Calculated properties

Calculations on TlSe-type InKS₂ (I4/mcm) with HSE06 yield a ΔE_f of -1.04 eV atom⁻¹. With r2SCAN, we obtain for monoclinic Fe₃Ni₃S₃Se₅ (Pm) a ρ of 5.69 g/cm³, an E_hull (compound itself excluded from the hull) of 60 meV atom⁻¹, a cohesion energy of 3.91 eV atom⁻¹ and a density of states at the Fermi energy of 0.35 per eV per atom.